Simulation summary

formula  symmetry  system  theory  E_surf [J/m2]
Hg₄SeS₃  P-43m, #215  (1 0 0) facet  r²SCAN  0.17